TlAsTe2 in R3m, neutral Tl vacancy, 28-atom cell, from the pure elements | PET-OMAD-S (machine-learned potential) | E_form: 0.50 eV
SnPbSTe in P-1, no. 2, V_{Te}[0] (next to 2 Pb and 4 Sn), 32-atom supercell, referenced to the pure elements | r²SCAN+SOC (remark: doubtful: it includes the strain energy of another functional's geometry) | E_form: 1.47 eV
Cu2GeSTe2(100) surface in Imm2, no. 44, 8.3-Å-thick slab | PBEsol | electron work function: 5.05 eV
Zn6Au3La2 in P31m, no. 157, V_{La}[0], 33-atom supercell, referenced to the pure elements | PBEsol | E_form: 3.29 eV
wolframite-type zinc molybdate, Fe_{Zn}, 1 out of 4 | r²SCAN | total magnetic moment per cell: 4 μ_B | maximum site-projected spin moment: 3.577 μ_B
InScLa in P4/nmm, no. 129, Cd_{In}, 1 out of 8 | r²SCAN | lattice parameter a: 4.833 Å | length of lattice vector c: 7.721 Å | average bond length at the dopant site (9 nearest neighbors): 3.253 Å | change in cell volume per atom: -0.305 %
ScAlO3 (scandium aluminate), film, in (010) orientation,, film thickness ~8 Å, plane indexed on the ordered lattice | HSE06 | theoretical energy gap: 4.88 eV
CdSn4Te5 in I4/m, (100) surface, 19.7 Å film | PBEsol | electron work function: 4.29 eV
NbRbI4Cl2 in P-1, no. 2 | PBEsol | hole conductivity effective mass (directional harmonic mean): 0.457 m₀ | modulus of rigidity (Hill average): 5.21 GPa | Young's modulus E in the Hill approximation: 13.36 GPa | maximum zone-centre vibrational frequency of the computational cell: 325.9 cm^-1 | VRH Poisson's ratio: 0.283 | polycrystalline longitudinal sound velocity: 1.955 km s⁻¹
LaRhSb2 in C2/m, neutral La vacancy, 32-atom cell | r²SCAN | N(E) within ~0.4 eV of EF: 0.646 states/eV per atom
ZnLaC in C2/m, no. 12, Ni_{Zn}, 1 out of 8 | r²SCAN+rVV10 | N(E) within ~0.4 eV of EF: 0.664 states/eV per atom
Pt5SrSb in P-1, no. 2, Sb_{Pt}[0] (site 2 of 5), 42-atom supercell, referenced to the pure elements | LDA (remark: doubtful: it includes the strain energy of another functional's geometry) | E_form: 0.29 eV
6R-tantalum disulfide | HSE06+D3(BJ) | N(E) within ~0.4 eV of EF: 0.403 states/eV per atom
Cs2AgCoI5Cl in Cm | SevenNet-l3i5+D3(BJ) (machine-learned potential) | average volume per atom: 36.5 Å³ per atom
beta-zinc diphosphide in P2_1/c, no. 14, Pd_{P} (site 4 of 4), doped with 6.25% palladium | AM05 (remark: doubtful) | total magnetic moment per cell: 0.035 μ_B | maximum site-projected spin moment: 0.005 μ_B
PdNb6Ta5 in Immm, no. 71 | r²SCAN | N(E) within ~0.4 eV of EF: 0.981 states/eV per atom
Ti7Co6 in R-3m | r²SCAN | E_f: -0.24 eV per atom
Sn3AgHf5 in P6_3/mcm, no. 193, Zr_{Hf} (7-fold site), 1 out of 20 | HSEsol | N(E) within ~0.4 eV of EF: 0.542 states/eV per atom
Ga5InP4As2 in Cm, no. 8, As_{P}[0] (site 3 of 4), 36-atom supercell, referenced to the pure elements | r²SCAN+D3(BJ)-ATM (remark: doubtful: it includes the strain energy of another functional's geometry) | E_form: 0.10 eV
InGa2P2Sb in Imm2, (010) surface, 4.1 Å film | LDA | theoretical energy gap: 0.39 eV
Sn4Ag in Ccce, no. 68 | PBEsol | average volume per atom: 24.9 Å³ per atom
CaSrNI in R3m, no. 160, Ca_{i}[0], 28-atom supercell, referenced to the pure elements | MACE-MPA-0 (machine-learned potential) | E_form: 3.13 eV
InPdPtSc(110) surface in F-43m, no. 216, 9.2-Å-thick slab | HSE06 | electron work function: 4.06 eV
Ga3In4P3As4 in Cm, no. 8, P_{Ga}[0] (site 1 of 3), calculated in a cell of 42 atoms | WC (remark: doubtful) | total magnetic moment per cell: 0.186 μ_B | maximum site-projected spin moment: 0.020 μ_B